Calculations on platinum substituting for nickel (Pt_Ni) (8-fold site) in Ti₃Ni₄ (space group R-3, #148) (1 out of 16) with MACE-MPA-0 (machine-learned potential) yield an energy of substitution of -0.85 eV. Calculations on S substituting for O (site 2 of 3) in Pb3Hf2SnO9 (space group P3m1) (1 in 18) with DFT (r2SCAN) yield a lattice parameter a of 5.885 angstrom, a cell length c of 7.262 angstrom, a ⟨dNN⟩ (dopant site, 2-fold coordination) of 2.548 angstrom and a ΔV/V (per-atom volumes) of 3.109 %. Calculations on antimony substituting for tellurium (Sb_Te) (site 5 of 6) in MgCd₄ZnTe₆ (space group P3m1, #156) (with 16.7% antimony) with hybrid DFT (HSE06) yield a calculated widest band gap in the vicinity of the Fermi level of 0.502 eV and a calculated gap between the highest occupied and lowest unoccupied levels of 0.000 eV. With DFT (r2SCAN), we obtain for the (11-20) surface of ZnInF6 (space group R-3) (7.9 Å film) a calculated energy band gap of 0.00 eV. With DFT (r2SCAN), we obtain for a Rh₆Al₂B(111) slab (space group Fm-3m, #225) (18.0 Å thin film) an electron work function of 4.88 eV. With DFT (PBEsol), we obtain for a CoNiAs(110) slab (space group F-43m, #216) (3.8 Å thin film) an electron work function of 4.79 eV. With optB86b-vdW, we obtain for Zr₃V₃C (space group Fd-3m, #227) a D(E) averaged from about 0.4 eV below to about 0.4 eV above EF of 1.277 states/eV per atom. Calculations on SnTe₅ (space group P2/m, #10) with DFT (r2SCAN) yield a formation enthalpy of -0.04 eV per atom. Calculations on neutral boron at an interstitial site (Bᵢ) in TaMo₂ (space group P-3m1, #164) (molybdenum-rich, 36 atoms/cell) with r2SCAN+SOC (remark: doubtful: it includes the strain energy of another functional's geometry) yield a defect formation enthalpy ΔHf of 1.25 eV. Calculations on a LuBiO₄(001) slab (space group P2/c, #13) (10.8 Å thin film) with HISS yield a conduction band minimum below the vacuum level of 6.02 eV. With SCAN+rVV10, we obtain for a neutral Zr vacancy (site 3 of 4) in CaPb3Zr4O12 (space group P1) (40-atom cell) (remark: doubtful) a calculated widest band gap in the vicinity of the Fermi level of 1.859 eV. With DFT (r2SCAN), we obtain for a L21 TiPd₂In(110) slab (6.7 Å thin film) a calculated energy band gap of 0.00 eV.